Simulation summary

wurtzite AlAs [P63mc], (10-10) surface, 10.4 Å film
functional: AM05
ionisation energy: 5.21 eV
measured: AlAs (F-43m): ionisation energy 6 eV